Computed values

NiMoN2 (space group P63/mmc), compare: mixture by PBEsol against the same mixture relaxed again -> PBEsol energy relative to the mixture of competing phases 80 meV per atom